Simulation summary

HfZrO4 (P-1), Cd on Hf's site, an ordered alloy; hybrid DFT (HSE06) (remark: this charge state isn't settled); distance from the Cd atom to its nearest neighbour, O (charge +2): 2.13 Å; displacement of the Cd atom from the lattice site (charge +2): 0.24 Å; distance from the Cd atom to its nearest neighbour, O (charge +1): 2.21 Å; displacement of the Cd atom from the lattice site (charge +1): 0.30 Å; distance from the Cd atom to its nearest neighbour, O (charge 0): 2.14 Å; displacement of the Cd atom from the lattice site (charge 0): 0.13 Å
ferroelectric LiNbO3, Cd_Li; DFT (r2SCAN) (remark: this charge state isn't settled); distance from the Cd atom to its nearest neighbour, O (charge 0): 2.14 Å; displacement of the Cd atom from the lattice site (charge 0): 0.22 Å
Y3Al5O12 garnet, Cd_Al, lattice site of multiplicity 16 and Wyckoff letter a, bonded to 6 O, bond lengths averaging 1.92 Å; DFT (r2SCAN); distance from the Cd atom to its nearest neighbour, O (charge 0): 2.12 Å; displacement of the Cd atom from the lattice site (charge 0): 0.00 Å; distance from the Cd atom to its nearest neighbour, O (charge -1): 2.22 Å; displacement of the Cd atom from the lattice site (charge -1): 0.00 Å